Calculations on Mn2Fe3Al3 (space group Immm) with MACE-MPA-0 (machine-learned potential) (remark: without LO-TO splitting) yield a highest optical phonon frequency at Γ of 356 cm⁻¹.
With PET-MAD-S 1.6 (machine-learned potential), we obtain for Ag5Te2Se (space group C2/c) (remark: without LO-TO splitting) a highest optical phonon frequency at Γ of 213 cm⁻¹.
With PET-OMAD-S (machine-learned potential), we obtain for HfNb2Ga2 (space group P4/mbm) (remark: without LO-TO splitting) a highest optical phonon frequency at Γ of 287 cm⁻¹.
With MACE-MPA-0 (machine-learned potential), we obtain for SrMnIrP2 (space group I-4m2) (remark: without LO-TO splitting) a highest optical phonon frequency at Γ of 324 cm⁻¹.
Calculations on Co4ZnGa3 (space group P4/mmm) with GGA-PBEsol (remark: without LO-TO splitting) yield a highest optical phonon frequency at Γ of 276 cm⁻¹.
Calculations on Hf2ZnC (space group Cmcm) with PET-MAD-S 1.6 (machine-learned potential) (remark: without LO-TO splitting) yield a highest optical phonon frequency at Γ of 576 cm⁻¹.
Calculations on ZrNiCuAl (space group P-6m2) with EAM (force field) (remark: without LO-TO splitting) yield a highest optical phonon frequency at Γ of 303 cm⁻¹.
Calculations on La2RuAlO6 (space group R-3) with SevenNet-0 (machine-learned potential) (remark: without LO-TO splitting) yield a highest optical phonon frequency at Γ of 667 cm⁻¹.
With GGA-PBEsol, we obtain for V5Mo4Rh (space group P4/mmm) (remark: without LO-TO splitting) a highest optical phonon frequency at Γ of 310 cm⁻¹.
Calculations on Ti2CoAl (space group R3m) with EAM (force field) (remark: doubtful: it relaxed to a cell whose proportions differ from the given one's by over 8%; without LO-TO splitting) yield a highest optical phonon frequency at Γ of 301 cm⁻¹.
With MACE-MPA-0+D3(BJ) (machine-learned potential), we obtain for Ba2SiO2S2 (space group P2_1/m) (remark: without LO-TO splitting) a highest optical phonon frequency at Γ of 880 cm⁻¹.
Calculations on TaPt2Pd (space group Pmmn) with GGA-PBEsol (remark: without LO-TO splitting) yield a highest optical phonon frequency at Γ of 197 cm⁻¹.
Calculations on Cd2Zn3S2Se3 (space group Imm2) with PET-OMAD-S+D3(BJ) (machine-learned potential) (remark: without LO-TO splitting) yield a highest optical phonon frequency at Γ of 308 cm⁻¹.
With PET-OMat-S (machine-learned potential), we obtain for FeTi2Si2 (space group C2/m) (remark: without LO-TO splitting) a highest optical phonon frequency at Γ of 475 cm⁻¹.
With GGA-PBEsol, we obtain for Ca2Mg2Cu (space group R-3m) (remark: without LO-TO splitting) a highest optical phonon frequency at Γ of 241 cm⁻¹.
Calculations on Ta6W5Al (space group Immm) with GGA-PBEsol (remark: without LO-TO splitting) yield a highest optical phonon frequency at Γ of 306 cm⁻¹.
Calculations on Ti5RhPd4 (space group P4/mmm) with GGA-PBEsol (remark: without LO-TO splitting) yield a highest optical phonon frequency at Γ of 275 cm⁻¹.
Calculations on CaScHf2N4 (space group Imma) with PET-MAD-S 1.6 (machine-learned potential) (remark: without LO-TO splitting) yield a highest optical phonon frequency at Γ of 642 cm⁻¹.
With GGA-PBEsol, we obtain for TiPt2Al (space group P4/mmm) (remark: without LO-TO splitting) a highest optical phonon frequency at Γ of 343 cm⁻¹.
Calculations on ScTi4Rh5 (space group P4/mmm) with GGA-PBEsol (remark: without LO-TO splitting) yield a highest optical phonon frequency at Γ of 294 cm⁻¹.
With EAM (force field), we obtain for WFePt2 (space group P4/mmm) (remark: without LO-TO splitting) a highest optical phonon frequency at Γ of 206 cm⁻¹.
With MACE-MPA-0 (machine-learned potential), we obtain for Al2GeO5 (space group Cmcm) (remark: without LO-TO splitting) a highest optical phonon frequency at Γ of 876 cm⁻¹.
With GGA-PBEsol, we obtain for Ta3MoN4 (space group P2/m) (remark: without LO-TO splitting) a highest optical phonon frequency at Γ of 613 cm⁻¹.
Calculations on Au3Al2 (space group Pnma) with PET-OMat-S (machine-learned potential) (remark: without LO-TO splitting) yield a highest optical phonon frequency at Γ of 310 cm⁻¹.